Calculated properties

formula	space group	case	functional	remark	result
Sr₂CaMoO₆	#12	-	DFT-PBEsol	-	static dielectric constant κ 34.4
Mg₃AuAg₂	#123	-	DFT-r2SCAN	-	room-temperature resistivity 5.1 μΩ·cm
BaV2PdO8	P-3	-	vdW-DF2	-	formation energy per atom -2.37 eV atom⁻¹
B19 TiPd	#51	+1.2% (100) biaxial strain	DFT-HSE06	without LO-TO splitting	highest optical phonon frequency at Γ 235 cm⁻¹
Cu₂HgCl₃I	#1	-	DFT-r2SCAN	-	CBM effective mass 0.30 m_e
CsNa₂LaI₆	#146	-	DFT-PBEsol	-	formation energy per atom -1.59 eV atom⁻¹
In₂Ga₃N₅	#119	-	r2SCAN+D4	-	formation energy per atom -0.43 eV atom⁻¹
LaSc₂Al₃N₆	#156	-	PET-OMAD-S (machine-learned potential)	-	average volume per atom 10.6 Å³/atom
W5Fe	P4/mmm	-	MACE-MPA-0 (machine-learned potential)	-	min. optical phonon freq. at Γ (imag. as negative) 73.19 cm⁻¹
Au₂SbTe	#38	-	DFT-HSE06	-	average volume per atom 24.7 Å³/atom
PNO	#81	-	DFT-PBEsol	-	average volume per atom 12.7 Å³/atom
CsC₂O₂	#12	-1.2% uniaxial deformation along [010]	DFT-PBEsol	-	theoretical band gap 2.63 eV